Within PBEsol, CsBiS2 [R-3m] is found to have a lowest optical phonon at the zone centre (negative if imaginary) of 43.53 cm⁻¹, a mean electronic relative permittivity of 7.963, a mean lattice thermal conductivity at 300 K of 1.734 W/(m K), a lattice thermal conductivity across the c axis at 300 K of 1.869 W/(m K), a lattice thermal conductivity along the c axis at 300 K of 1.463 W/(m K) and a mean lattice thermal conductivity at 300 K with a single isotope of each element of 1.734 W/(m K).
Within EAM (force field), WMo2Pt [P42/mmc] is found to have a lowest optical phonon at the zone centre (negative if imaginary) of 91.92 cm⁻¹.
Within r2SCAN, AgTlTe [Pnma] is found to have a lowest optical phonon at the zone centre (negative if imaginary) of 21.61 cm⁻¹.
Within SevenNet-0 (machine-learned potential), monoclinic As4 Ga3 In2 Sb1 [#8] is found to have a lowest optical phonon at the zone centre (negative if imaginary) of 51.76 cm⁻¹.
orthorhombic Hf1 Ir4 Ti3 Y2 [#21] was studied in PET-OMAD-S (machine-learned potential), where its lowest optical phonon at the zone centre (negative if imaginary) equals 59.02 cm⁻¹.
Within r2SCAN, In2SnPb [I-4m2] (+2% uniaxial strain along [010]) is found to have a lowest optical phonon at the zone centre (negative if imaginary) of 44.77 cm⁻¹.
orthorhombic osmium tetraphosphide [#20] (lattice parameters set to FeP4 values) was studied in HSE06, where its lowest optical phonon at the zone centre (negative if imaginary) equals 144.6 cm⁻¹.
Within SevenNet-0 (machine-learned potential), cubic Al1 Pd2 V1 [#225] (lattice parameters set to VNi2Al values) is found to have a lowest optical phonon at the zone centre (negative if imaginary) of 199.0 cm⁻¹.